Calculated properties

Sb2SeTe2 in P21/m, 2D form, 3 layers thick | r2SCAN+D3(BJ) | electron affinity: 4.41 eV
WMoSTe3 in P21/m, 2D form, 1 ML | rev-vdW-DF2 (remark: doubtful) | electron affinity: 4.13 eV
CsRbCd2P2(11-20) in P-3m1, 6.6-Å-thick slab | GGA-PBEsol | electron affinity: 3.03 eV
KTlCl2 in Fm-3m, (110) surface, 8.0 Å film | GGA-PBEsol | electron affinity: 2.40 eV
BiMnO3 in Pnma, (100) surface, 8.4 Å film | r²SCAN | electron affinity: 4.76 eV
MgI2 in P3m1, 2D form, 1 ML | GAM | electron affinity: 2.61 eV
Cd4HgSeTe4 in Cm, (010) surface, 6.8 Å film | r²SCAN | electron affinity: 3.83 eV
BiAsS3(0 0 1) in Pnma, 6.5-Å-thick slab | r2SCAN+rVV10 | electron affinity: 4.58 eV
CdZn2S2Te in P3m1, (11-20) surface, 6.1 Å film | r2SCAN+D3(BJ) | electron affinity: 3.62 eV
scheelite-type LuVO4(1 0 1), 4.5-Å-thick slab | HSE | electron affinity: 2.88 eV
InGaS2 in P21/m, (010) surface, 9.2 Å film | HISS | electron affinity: 3.34 eV
Ba3AlN3(0001) in P63/m, 11.1-Å-thick slab | TM | electron affinity: 2.35 eV
Zn4SSe3(11-20) in P3m1, 5.9-Å-thick slab | HISS | electron affinity: 3.12 eV
Ca2CuF8(1 0 0) in C2/m, 13.3-Å-thick slab | GGA-PBEsol | electron affinity: 6.99 eV
GaAl2N3 in C2/m, (100) surface, 18.5 Å film | optB88-vdW | electron affinity: 3.15 eV
AlSiTe in R-3m, 2D form, 1 ML | EV93 | electron affinity: 2.78 eV